DFT results

formula	space group	system	functional	remark	result
organosilica glass (SiCOH) with equimolar CH3 and Si (model composition Si$_{22}$C$_{22}$O$_{33}$H$_{66}$)	-	reaction Si-O + HF → Si-F + H-O of one molecule with one Si-O bond, single site chosen for a low-energy transition state: bond length 1.63 Å, Si under attack with 3 O and 1 C neighbors, departing O with 2 Si neighbors and a bond angle of 132°	r2SCAN on r2SCAN+rVV10 geometries	not checked against measurements; the glass is a bond-switching model	pre-reaction complex (PRC) formation energy from the free gas molecule and the empty glass host -0.44 eV
θ-Al$_2$O$_3$	C2/m, no. 12	oxygen–aluminum divacancy (V$_{\mathrm{O}}$–V$_{\mathrm{Al}}$), charge 0, spin 1/2, on the Al site with 4 O at a mean 1.77 Å and the O site with 3 Al at a mean 1.83 Å, about Cs symmetry, nucleus: Al with 4 O at 1.73 to 1.80 Å, 3.37 Å from the atom with the most spin, mean of 2 alike	HSE06	the isotropic part lacks core polarization	²⁷Al principal hyperfine constant A$_{ii}$ (smallest in magnitude) 0.45 MHz; principal ²⁷Al hyperfine coupling of second-largest magnitude -0.95 MHz; aluminum-27 A-tensor principal value with the largest magnitude -1.03 MHz
oxygen vacancy (V_O) close to the interface between amorphous SiO$_2$ and amorphous InGaZnO$_4$	-	layer: amorphous InGaZnO$_4$, distance from interface 2: 1.2 Å, bonded atoms: 3 In	TASK	one site in one model; a metastable level in HSE06; the same calculation in HSE06 missed its lab check	E$_t$ − E$_v$ (+1/0), a-InGaZnO$_4$ 1.01 eV
amorphous SiOC (9 at.% C, no H, modeled as Si$_{42}$C$_{10}$O$_{64}$)	-	one CH4 molecule, passing through a ring of 7 Si and 7 O at one periodic cell's bottleneck, centred 2.31 Å from the nearest atom of the undisturbed structure, closest contact 2.12 Å between H of the gas and O of the glass	PBE0-D3(BJ) on r2SCAN+rVV10 geometries	not checked against measurements; the glass is a bond-switching model	overall permeation barrier along the optimal minimum-energy path (MEP) through the glass, referenced to the isolated gas species 1.35 eV; E$_{TS}$ − E$_{min}$ for diffusion (TS: highest point of the easiest path through the glass, min: lowest-energy site) 1.72 eV
gas-phase abstraction Ru(PhEt)(chd) + CH3 → Ru(cyclo[CH2CHCHCHCHCH])(PhEt) + CH4	-	PhEt: ethylbenzene, chd: 1,3-cyclohexadiene	ωB97X-D3(BJ)	-	entropy change from separated reactants to the transition state on the doublet potential energy surface at 298 K and 1 bar -150.3 J/(mol K); change in zero-point energy on going from the free reactants to the doublet transition state -2.1 kJ/mol
Ga$_2$O$_3$ with an amorphous structure	-	Ga atom (bonded to 4 O; 3.76 Å from the defect) at an O vacancy (charge 0; the missing O was bonded to 3 Ga; nearest metals Ga at 1.6 Å, Ga at 1.6 Å, Ga at 1.9 Å, Ga at 3.4 Å and Ga at 3.5 Å)	LAK on r2SCAN geometries	such values missed their lab check; a learned potential made the glass	⁷¹Ga QCC (C_Q) 9.4 MHz
W substituting for one Si atom at a depth of 4.9 Å in Ni/Si-terminated NiSi(111)	-	axis convention b < a < c	rev-vdW-DF2	this method missed its lab check on pure metals	W-for-Si substitution energy vs. solid tungsten and silicon 2.99 eV
silicon-doped HfO$_2$, monoclinic P21/c polymorph, 6.25% cation-site doping	-	Hf$_{30}$Si$_2$O$_{64}$ SQS supercell, one configuration, matched to the polar phase's (111) plane at -2% biaxial strain, own lowest-energy orientation	LDA	not checked against measurements; the monoclinic phase is strongly distorted	one third of the trace of the static dielectric tensor at fixed strain 20.8; static relative permittivity perpendicular to the film, strain fixed, long axis ~55° and twofold axis ~55° from the normal, normal in its acute angle 18.8; direction-averaged optical permittivity 4.90; ε$_{min}$^S (static, smallest principal value) 15.1; intermediate principal static dielectric constant (strain-clamped) 20.1; largest principal static dielectric constant at fixed strain 27.2
Si dangling bond backed by two C and one N near the nitrided SiO$_2$/4H-SiC(11-20) interface	-	0.6 Å into the 4H-SiC from interface 1, total charge 0, reaction: Si• + H2O → Si-OH + H	RPBE	one path at one site in one model; an end point may not be fully relaxed; the path dips below its end; not checked against measurements	final-state energy relative to the isolated neutral dangling bond and gas-phase H$_2$O 0.78 eV
Heusler ScAu$_2$In	-	r2SCAN-relaxed structure	LAK + Boltzmann transport with a constant relaxation time	the same calculation in r2SCAN missed its lab check on Hall coefficients for a constant mean free path; the mean Hall coefficient's sign depends on the scattering that is assumed	ordinary low-field Hall coefficient R$_H$ at 295 K (negative for electrons) -0.286 ×10⁻¹⁰ m³/C
SrF$_2$ (111) surface	-	reaction Sr* + F* + Hacnac(g) → Sr(acnac)* + HF(g) (acnac = 4-iminopent-2-en-2-olate) at a top Sr atom (originally bonded to 7 F), lateral cell area of 1.29 nm²	HSE06-D3(BJ)//r2SCAN+rVV10	not checked against measurements	ΔE of ligand uptake 0.73 eV
otherwise clean GaAs(001)-β2(2×4) surface	-	reaction C2H5* → H* + C2H4(g) (β-hydride elimination; the group's β H atom goes to a surface As atom that is bonded to its site) at a threefold atom at the trench's edge and the dimer atom that it bears (Ga-C2H5 and bare As), 2.55 nm² slab cell	transition-state theory on rev-vdW-DF2//r2SCAN+rVV10	not checked against measurements; the products lie above the transition state	log10 of the rate constant in s⁻¹ at 400 °C 2.7; log10 of the rate constant in s⁻¹ at 550 °C 4.6; log10 of the rate constant in s⁻¹ at 700 °C 5.9
monoclinic HfO$_2$	P2$_1$/c, no. 14	titanium substituting for hafnium, charge +1, spin 1/2, about C1 symmetry, nucleus: O with 3 Hf at 2.03 to 2.15 Å, 2.73 Å from the atom with the most spin	PBEsol on HSE06 geometries	-	isotropic part of the ¹⁷O hyperfine tensor -5.36 MHz; uniaxial hyperfine constant b of the oxygen-17 nucleus (A∥ = a + 2b) -9.99 MHz; ¹⁷O quadrupole coupling constant 0.95 MHz; Voronoi atomic spin population ρ 0.063 electrons
a Si dangling bond (backed by three N) near the interface of SiO2 on Si3N4	-	6.8 Å into the amorphous Si3N4 from interface 1, Fermi level at the VBM of amorphous Si3N4, against H2 molecules	r²SCAN	one site in one model; a nearby site is lower; a lower state of another sort isn't counted; not checked against measurements	formation energy of the charge state 0 defect from the hydrogen-passivated site 1.46 eV
RhAl	Pm-3m, no. 221	nitrogen trapped by the aluminum vacancy, N coordinated by 4 Al and 1 Rh, one Rh displaced from its site onto the Al sublattice, vacancy formation energy included, N referenced to N$_2$ gas and removed Al to elemental Al	PBEsol on rescaled r2SCAN geometries	not checked against measurements	heat of solution without zero-point correction 4.52 eV; ΔE$_{sol}$ (with r2SCAN ZPE correction) 4.54 eV
O-deficient, Mg-doped monoclinic Hf$_{0.5}$Zr$_{0.5}$O$_2$ (P21/c), 3.12% of cation sites holding Mg and 1.56% of O sites empty for charge neutrality	-	Zr$_{16}$Hf$_{15}$MgO$_{63}$ SQS supercell, one configuration, matched to the polar phase's (001) plane at +1% biaxial strain, own lowest-energy orientation	r2SCAN+rVV10	not checked against measurements	shortest cell edge in the pseudocubic setting 5.088 Å; intermediate axis length of the pseudocubic unit cell 5.229 Å; max(a$_{pc}$, b$_{pc}$, c$_{pc}$) 5.294 Å
aqueous-phase ligand exchange [In(NO$_3$)(H$_2$O)$_5$]²⁺ + NO$_3$⁻ → [In(NO$_3$)$_2$(H$_2$O)$_4$]⁺ + H$_2$O	-	ligand, in any protonation state: nitrate	PBE0-D3(BJ)/SMD//B3LYP-D4 with no outer waters	the same calculation in ωB97M-V/SMD missed its lab check; the method's mean absolute error on like measurements is 8.8 log units	decadic logarithm of the complexation constant at 25 °C 1.0
gas-phase reaction MoOF2 → MoOF + F	-	-	CCSD(T)//PBE0-D3(BJ)	-	reaction enthalpy at 298 K 528.6 kJ/mol
H-covered Ge(111)	-	reaction GeH3(g) + H* → GeH4(g) (abstraction by a radical) at a surface Ge atom, 1.25 nm² cell	HSE06-D3(BJ)//r2SCAN+rVV10 with a CCSD(T) cluster correction	r2SCAN+rVV10 missed its lab check on barriers	transition-state energy relative to the adsorbed state 0.29 eV; saddle-point energy relative to the separated reactants 0.07 eV; reverse barrier from the adsorbed products 0.83 eV; overall reaction barrier, maximum energy rise from any state to a subsequent state, including product desorption 0.29 eV
CCCCO adsorbate on Ru(10-11)	-	-	rev-vdW-DF2	-	shortest C–Ru bond length between adsorbate and surface 2.06 Å; longest C-C bond length in the adsorbate 1.45 Å; C–O bond length in the adsorbate 1.21 Å
a-InGaZnO (In:Ga:Zn = 1:4:1)	-	O atom (bonded to 1 In, 1 Ga and 1 Zn; to 1 In, 2 Ga and 1 Zn without the defect; 2.93 Å from the defect) at interstitial H (charge -1; as H on metal; nearest metals Zn at 1.6 Å, Ga at 1.8 Å, Ga at 2.7 Å, Ga at 3.4 Å and Ga at 3.4 Å)	r²SCAN	not checked against measurements; a learned potential made the glass; usually not the lowest form at this charge; without the cell's charged background, about 0.2 eV higher per unit of positive charge; with the core hole its sign may differ	initial-state O 1s core-level binding energy shift relative to the O average in the defect-free film 0.14 eV; initial-state ΔBE(O 1s) vs. the same atom without the defect -0.20 eV
H abstraction from adsorbed SiH$_3$OC(CH$_3$)(CHC(CH$_3$)(O)), giving SiH$_2$OC(CH$_3$)(CHC(CH$_3$)(O))* + H*, on Ni(111)	-	-	optB88-vdW//rev-vdW-DF2	the same calculation in rev-vdW-DF2 missed its lab check; a lower, chelated state may have been missed; it probably has a faster way to split; no saddle was found on the path; further bonds break past the saddle	energy of the highest point on the proposed path relative to the adsorbed reactant 0.00 eV
second transition state in the aqueous cleavage of the Si-O bond of Si(NHSiH3)2(OH)-OSiH3 (a cluster model of silicon oxynitride) by H3PO4	-	3 further explicit waters, etchant at 1 mol/L, associative path; at this point: H transfer	B3LYP-D4/C-PCM	-	Si–O(leaving group) distance 1.652 Å; magnitude of the imaginary frequency ν‡ 906 cm^-1
Ru$_2$Al$_3$	I4/mmm, no. 139	interstitial fluorine atom, lowest-energy site, F coordinated by 3 Al and 1 Ru	r²SCAN	rough, from a coarse k-mesh	relaxation volume ΔV$_{rel}$ 12.6 Å3